compound & symmetry & case & theory & result \\
\hline
TiPdIn & - & (10$\bar{1}$0)-oriented film, about 8 Å thick, with Mg for the outermost In & PBEsol+DMFT & largest long-lived d-shell local moment in the paramagnetic state 0.471 μ_B; largest unscreened (instantaneous) d-shell local moment 1.760 μ_B; quasiparticle mass enhancement factor m*/m$_b$ 1.331 \\
Fe5Si3 & P63/mcm & Ir substituting for Fe (8-fold site), 1 in 20 & PBEsol+DMFT & largest long-lived d-shell local moment in the paramagnetic state 1.217 μ_B; largest unscreened (instantaneous) d-shell local moment 2.049 μ_B \\